Computed values

Crystal, Symmetry, System, Theory, Remark, E_bind for the most energetically favourable geometry found (positive if bound) [eV]
hexagonal ruthenium metal (Ru), "P6₃/mmc, no. 194", "W-H pair (W on Ru's site and interstitial H), periodic simulation cell of 96 sites", RPBE on rescaled r2SCAN geometries, not checked against measurements, 0.020